Simulation summary

At the HSE level, the Co₃Pt₄Ni (100) surface (space group I4/mmm) (5.7 Å slab) shows a calculated energy gap of 0.00 eV.
At the HISS level, SrAg₂Te₂ (space group C2/c) shows a calculated direct band gap of 2.127 eV and an orientationally averaged effective hole mass (harmonic average) of 0.425 m0.
According to r²SCAN, a V_Al⁰ center in Y₄Au₃Al (space group Pmm2) (supercell of 32 atoms) has a D(E) averaged from about 0.4 eV below to about 0.4 eV above EF of 0.769 states/eV per atom.
According to HSE, a Sb_Se center in HgAl₂SeTe₃ (space group P1) (1 of 5 replaced) has an a of 6.143 Å, a unit-cell parameter b of 6.172 Å, a c lattice constant of 7.244 Å, an average distance from the dopant site to its 3 nearest neighbors of 2.678 Å and a lattice volume change on a per-atom basis of 1.215 %.
According to PET-MAD-S 1.6 (machine-learned potential), Na substituting for Zr in ZrTiSn (space group P4/nmm) (1 in 8) has a substitution energy E_sub of 1.65 eV.
At the r²SCAN+SOC level, a V_Ir⁰ center in BaIr₂BP (space group I4mm) (supercell of 25 atoms) shows a D(E) averaged from about 0.4 eV below to about 0.4 eV above EF of 0.353 states/eV per atom.
According to WC, a Hg_S⁰ center (next to 4 Zn) in ordered Hg₀.₂Zn₀.₈S (space group I4̄) (30 atoms per supercell, pure elements as reference) (remark: doubtful: it includes the strain energy of another functional's geometry) has an energy of formation of 5.29 eV.
At the r²SCAN level, a neutral Sb vacancy in NaBa3SbO6 (space group R-3c) (44-atom cell) shows a mean outward displacement of first-shell atoms from the defect site of 0.245 Å and a largest atomic shift in the host crystal of 0.255 Å.
According to PET-OMat-S (machine-learned potential), In substituting for Si (site 3 of 3) in Fe11Si5 (space group Pm-3m) (1 in 10) has a substitution energy E_sub of 2.93 eV.
Measurements on SnSe2 (P-3m1) find an electron affinity of 5.18 eV (n-type). At the LDA level, a sheet of SnSe2 (space group R-3m) (2 layers) shows an electron affinity (EA) of 5.67 eV.
At the HSE level, the GdRu₄Sn₆ (100) surface (space group I4̄2m) (10.2 Å slab) shows an E_vac − EF of 4.21 eV.
At the PBEsol+D3(BJ) level, a (110) film of K2NaZnF6 (about 9 Å thick, with Br for the outermost F) shows a D(E) averaged from about 0.2 eV below to about 0.2 eV above EF of 0.090 states/eV per atom.
According to r²SCAN, the BaCu₂In (101̄0) surface (space group P6₃/mmc) (11.7 Å slab) (remark: doubtful) has a D(E) averaged from about 0.2 eV below to about 0.2 eV above EF of 0.558 states/eV per atom.
According to rVV10, a Te_Se⁰ center (next to 3 Hf) in HfZrSe₂Te₂ (space group P3̄m1) (48 atoms per supercell, pure elements as reference) has an energy of formation of 0.80 eV.
At the LDA level, a Mgᵢ⁰ center in Mg₅Al₉ (space group R3̄m) (supercell of 56 atoms) shows a D(E) averaged from about 0.4 eV below to about 0.4 eV above EF of 0.388 states/eV per atom.
At the PET-MAD-S 1.6 (machine-learned potential) level, RuPd₃Si₄ (space group Pm) shows a θD^el of 419.6 K.